DFT results

With r2SCAN + T-matrix and Boltzmann transport, we obtain for a Hf_{Ge} center in tetragonal germanium dioxide (neutral, 1e20 defects/cm³, averaged over directions) (remark: this method missed its lab check) a reduction of the lattice thermal conductivity at 300 K of 30 % and an added thermal resistivity at 300 K of 7.9 m K/kW.

With HSE06 hybrid DFT, we obtain for a Si dangling bond (backed by three N) near the interface of Si3N4 on the polar faces of GaN (1.0 Å into the amorphous Si3N4 from interface 2, the N face, (000-1), of GaN against Si3N4, total charge 0, reaction: Si• + HF → Si-F + H) (remark: one path at one site in one model; the released atom ends up bonded, not free; not checked against measurements) an energy of the initial state relative to the neutral dangling bond alone and HF in the gas of -0.09 eV, an energy of the transition state relative to the neutral dangling bond alone and HF in the gas of 0.18 eV and a reaction energy from separated reactants to separated products of -0.65 eV.

With harmonic transition-state theory on rev-vdW-DF2, we obtain for splitting of chemisorbed TaI2 into adsorbed TaI and an iodine adatom on Si-terminated TaSi2(10-12) (remark: this method missed its lab check on barriers; the surface itself rearranges) a log10 of the forward rate constant in s⁻¹ (200 °C) of 9.9, a log10 of the forward rate constant in s⁻¹ (300 °C) of 10.4, a log10 of the forward rate constant in s⁻¹ (400 °C) of 10.7 and a log10 of the backward rate constant in s⁻¹ (300 °C, per site at unit coverages) of 9.9.

Calculations on W-doped Σ3 (111)[1-10] symmetric tilt grain boundary in bcc Mo (one solute atom per 0.69 nm²) with DFT (PBEsol) (remark: the same calculation in r2SCAN missed its lab check) yield a segregation energy from a substitutional site in bulk Mo (negative if bound) (most stable site) of 0.00 eV.

Calculations on H_i near the interface of Al0.5Ga0.5N grown pseudomorphically on GaN(0001) (2.4 Å into the Al0.5Ga0.5N from interface 1, the Ga face, (0001), of GaN against Al0.5Ga0.5N, bonded to 1 N at charge +1, bonded to 2 Al + 1 Ga at charge -1) with r2SCAN meta-GGA (remark: one site in one model; one charge is only metastable; its depth differs with its charge; the same calculation in HSE06 missed its lab check) yield a transition level above valence band of GaN (+1/0) of 2.98 eV.

With r2SCAN meta-GGA, we obtain for an O atom (bonded to 2 Ga and 2 Zn; 3.33 Å from the defect) at interstitial H (charge +1; as a hydroxyl; nearest metals Ga at 2.4 Å, Zn at 2.7 Å, Zn at 2.9 Å, Zn at 2.9 Å and Ga at 3.1 Å) in low-density amorphous InGaZnO4 (5.24 g/cm³) (remark: not checked against measurements; a learned potential made the glass; without the cell's charged background, about 0.2 eV higher per unit of positive charge; with the core hole its sign may differ) an initial-state O 1s binding-energy shift (relative to its element's mean in the defect-free film) of 0.75 eV and an initial-state O 1s binding-energy shift (relative to the same atom without the defect) of 0.08 eV.

With r2SCAN+rVV10//rev-vdW-DF2, we obtain for solid Bi(OtBu)3 (molecular crystal, space group P63, 6 formula units per primitive cell) (remark: the same calculation in rev-vdW-DF2 missed its lab check on differences between like compounds; melting and decomposition are ignored) a log10 of the vapor pressure in Pa (25 °C) of -3.7, a log10 of the vapor pressure in Pa (75 °C) of -0.7, a log10 of the vapor pressure in Pa (125 °C) of 1.6, a log10 of the vapor pressure in Pa (175 °C) of 3.4 and a sublimation temperature at a vapor pressure of 1 Torr of 411 K.

Calculations on Si(CH3)(OH)2–OSiH3 + NH2O⁻(aq) (Si–O cleavage, low-k SiCOH cluster model) (3 further explicit waters, etchant at 1 mol/L, associative path) with ωB97M-V/SMD//B3LYP-D4 (remark: this method missed its lab check; the change with temperature is unreliable) yield a Gibbs energy barrier at 80 °C (largest rise from the reactants or any minimum reached first) of 57.4 kJ/mol and a log10 of the Eyring rate per bond in s⁻¹ (80 °C, 1 mol/L of etchant) of 4.4.

Calculations on a vacuum-separated Hf0.5Zr0.5O2 (011) slab containing 8 cation planes and constructed from the non-centrosymmetric orthorhombic structure (space group Pca2_1) (polar axis c, Hf and Zr in alternate planes, with 1 × (F⁻ added on the positive face and O replaced by F on the negative face) per 37 Å² cell) with r2SCAN+rVV10 (remark: not checked against measurements; the k-mesh can miss a band edge) yield an ionisation energy (polarization's positive face) of 8.28 eV, an ionisation energy (polarization's negative face) of 6.25 eV, an electron affinity (polarization's positive face) of 4.16 eV, an electron affinity (polarization's negative face) of 2.12 eV and a calculated band gap (counting any surface states) of 4.12 eV.

Calculations on a Si_{B} center in cubic boron arsenide (charge +1, no free-carrier scattering, 1e20 defects/cm³) with HSE06 (partly with r2SCAN force constants) + T-matrix and Boltzmann transport (remark: the same calculation in r2SCAN missed its lab check on dopants that give free carriers) yield a reduction of the lattice thermal conductivity at 300 K of 81 % and an added thermal resistivity at 300 K of 2.6 m K/kW.

With rev-vdW-DF2 on r2SCAN+rVV10 geometries, we obtain for one Ti atom on free-standing graphene with a single C vacancy, at 6% biaxial tension (remark: not checked against measurements; leaving the opening costs more) a barrier to pass through the sheet from where it lands of 2.01 eV.

Calculations on a Si dangling bond (backed by three N) near the interface of Si3N4 on the polar faces of Al0.25Ga0.75N (5.1 Å into the amorphous Si3N4 from interface 2, the N face, (000-1), of Al0.25Ga0.75N against Si3N4, total charge +1, reaction: Si-H + H on an anion → bare Si + H2) with HISS + transition-state theory with a kT/h prefactor (remark: one path at one site in one model; the H2 is bound to the site; not checked against measurements) yield a log10 of the zero-point-corrected reverse rate per second (at 125 °C) of 4.3 and a log10 of the zero-point-corrected reverse rate per second (at 400 °C) of 8.1.

Calculations on vacant O site near the boundary between non-crystalline HfO2 and non-crystalline InGaZn4O7 (1.8 Å into the amorphous HfO2 from interface 1, total charge +2, reaction: H in the O vacancy + H on a nearby anion → the vacancy + H2) with r2SCAN + transition-state theory with a kT/h prefactor (remark: one path at one site in one model; may include a change elsewhere in the stack; not checked against measurements) yield a log10 of the zero-point-corrected reverse rate per second (at 125 °C) of 2.3 and a log10 of the zero-point-corrected reverse rate per second (at 400 °C) of 6.9.

Calculations on the gas-phase reaction cyclo[CH2CH2CH2CH2CH2CH2CHCH] → cyclo[CH2CH2CH2CH2CH2CHCHCH] + H with PBE0-D3(BJ) (remark: not checked against measurements) yield a reaction enthalpy at 298 K of 329.1 kJ/mol and a reaction entropy at 298 K and 1 bar of 116 J/(mol K).

Calculations on an unsupported 6-cation-layer slab model of the (100) surface of cubic fluorite CeO2 (Fm-3m) (with 1 H2O taken up on each face per 29 Å² cell) with LDA on r2SCAN+rVV10 geometries (remark: not checked against measurements) yield an energy relative to the bulk cubic (fluorite, Fm-3m) phase and free H2O at 0 K of 235.7 meV per cation.

Calculations on CH3CH(CH3)OH* → CH3CH(CH3)O* + H* on Rh(111) with optB88-vdW//rev-vdW-DF2 (remark: not checked against measurements) yield a reaction energy (each species adsorbed separately) of -0.26 eV.

Calculations on atomic H on the mixed Al/Co-terminated CoAl(110) surface with rev-vdW-DF2 yield a net Bader charge on the adsorbate of -0.42 e, a work function change on adsorption (one adsorbate per 0.91 nm²) of -0.01 eV and a highest harmonic wavenumber of the adsorbate of 1129 cm-1.

Calculations on the gas-phase dissociative ionization e⁻ + AlEtCl2 → AlCl2⁺ + C2H5 + 2 e⁻ with B2GP-PLYP-D3(BJ)//ωB97X-D3(BJ) (remark: not checked against measurements) yield a thermochemical threshold energy at 0 K of 11.09 eV.

With rev-vdW-DF2//r2SCAN+rVV10, we obtain for the reaction Al(OCH3)3* → Al vacancy + Al(OCH3)3(g) at a top Al atom (originally bonded to 2 O and 2 F) on amorphous Al2O3 with 7.2 F per nm² (1.11 nm² cell) (remark: not checked against measurements; a state may be metastable; one patch of a glass that a learned potential made; the surface is metastable, as it has a lower form) a desorption energy of the etch product of 2.85 eV.

Calculations on the gas-phase reaction SeEt2 + H2O → SeEt(OH) + C2H6 with ωB97M(2)//PBE0-D3(BJ) (remark: not checked against measurements) yield a reaction enthalpy at 298 K of 57.8 kJ/mol.

With HSE06 hybrid DFT, we obtain for an In_{Ba} center in rhombohedral barium titanate (#160) (remark: a charge may not be stable; this method missed its lab check on levels) a zero phonon line (hole capture at charge 0) of 2.78 eV, a relaxation energy (hole capture at charge 0) of 1.18 eV, a mean phonon energy (hole capture at charge 0) of 43 meV, a lower bound on the Huang Rhys factor (hole capture at charge 0) of 27.2, a classical barrier to nonradiative capture (hole capture at charge 0) of 0.55 eV and an emission peak if radiative (hole capture at charge 0) of 1.61 eV.

Calculations on homolytic cleavage of the S–I bond in gaseous SI with B2GP-PLYP-D3(BJ)//ωB97X-D3(BJ) (remark: not checked against measurements) yield a bond dissociation energy at 0 K of 2.10 eV.

With r2SCAN+rVV10, we obtain for a top Ga atom (originally bonded to 3 F and 2 O) carrying 1 py (py = pyridine) on fluorinated β-Ga2O3(010) with 11.6 F/nm² (1.37 nm² cell) (remark: the surface is metastable, as it has a lower form) a Bader charge of the Ga atom of 2.05 e, a total Bader charge of the ligands of 0.24 e, an outward displacement of the Ga atom of 0.19 Å, a length of the Ga atom's shortest bond to the surface of 1.89 Å and a number of the Ga atom's remaining bonds to the surface of 5.

Calculations on the gas-phase reaction Ta(OMe)5 + H2S → Ta(OMe)4(SH) + MeOH with PBE0-D3(BJ) yield a magnitude of the transition state's imaginary frequency of 581 cm-1, a S-H distance in the transition state (breaking bond) of 1.505 Å, a Ta-O distance in the transition state (breaking bond) of 2.086 Å, a O-H distance in the transition state (forming bond) of 1.390 Å and a Ta-S distance in the transition state (forming bond) of 2.849 Å.